DFT results

At the r²SCAN+rVV10 with HSE06 band edges level, I4/mcm Zr2Ni(110) on a Pnma SnS(100) substrate (remark: this method failed a lab check: a barrier's change between two metals on one substrate) shows a hole barrier of 0.32 eV.

At the r²SCAN with hybrid band edges level, the GaN–Ba0.8Ta0.2O1.3 interface (remark: a learned potential made the glass; this method missed its lab check) shows a hole barrier of 0.094 eV.